First-principles data

AgBSi (P6$_{3}$/mmc) by MACE-MPA-0 (machine-learned potential) (remark: doubtful: it relaxed to a cell whose proportions differ from the given one's by over 8%) => lowest zone-center optical phonon frequency (negative if imaginary) -59.15 cm-1
InGaSb$_{2}$ (P3m1), uniaxial [11$\bar{2}$0] strain of +1% by PBE+D3 => lowest zone-center optical phonon frequency (negative if imaginary) 60.85 cm-1
L10 PdZn (P4/mmm), uniaxial [001] strain of -1.6% by PET-MAD-S 1.6 (machine-learned potential) => lowest zone-center optical phonon frequency (negative if imaginary) 182.2 cm-1
BaGaGeH (P3m1), (11$\bar{2}$0)-plane biaxial strain: +1.5% by DFT-r2SCAN => lowest zone-center optical phonon frequency (negative if imaginary) 95.04 cm-1
SiGe (Pmma) by PET-OMAD-S (machine-learned potential) => lowest zone-center optical phonon frequency (negative if imaginary) 93.85 cm-1
cesium triiodogermanate (CsGeI$_{3}$) (R3m) by DFT-PBEsol => lowest zone-center optical phonon frequency (negative if imaginary) 22.53 cm-1
ZnCd$_{3}$Te$_{4}$ (P$\bar{4}$3m), under uniaxial strain of -3.6% in the [110] direction, other dimensions fixed by bond-order (force field) => lowest zone-center optical phonon frequency (negative if imaginary) 68.24 cm-1
PtRh$_{2}$Al$_{3}$ (Cmmm) by PET-OMAD-S (machine-learned potential) => lowest zone-center optical phonon frequency (negative if imaginary) 102.1 cm-1
Al6P5As (P3m1) by GFN1-xTB (tight binding) => lowest zone-center optical phonon frequency (negative if imaginary) 47.29 cm-1
4H-SiC (P63mc), -0.8% uniaxial strain along [0001] by PET-OMat-S (machine-learned potential) => lowest zone-center optical phonon frequency (negative if imaginary) 190.7 cm-1
Zn$_{2}$SeS (P$\bar{4}$m2), ε$_{biax}$ = +2% in the (001) plane, all other strains zero by PBE+D3(BJ) => lowest zone-center optical phonon frequency (negative if imaginary) 78.74 cm-1
FePd$_{3}$Cu$_{3}$Al (P$\bar{4}$m2) by PET-OMat-S (machine-learned potential) => lowest zone-center optical phonon frequency (negative if imaginary) 91.91 cm-1